fcc lanthanum metal (space group Fm-3m) was studied in r2SCAN meta-GGA, where its dNN(La–La) equals 3.74 Å.

Within r2SCAN meta-GGA, TbYSi2O7 (space group C2) is found to have a shortest Si–O bond length of 1.62 Å, a shortest Y–O bond length of 2.25 Å and a shortest Tb–O bond length of 2.26 Å.